{"compound": "low-density a-InGaZnO4 (ρ = 5.24 g/cm³)", "system": "O atom (bonded to 1 In and 2 Ga; 2.90 Å from the defect) at interstitial H (charge +1; as a hydroxyl; nearest metals Zn at 2.4 Å, In at 2.6 Å, In at 2.9 Å, In at 3.1 Å and Ga at 3.2 Å)", "method": "HSE06 on r2SCAN geometries", "remark": "such values missed their lab check; a learned potential made the glass", "¹⁷O quadrupole coupling C_Q (eQV_zz/h) [MHz]": 3.10}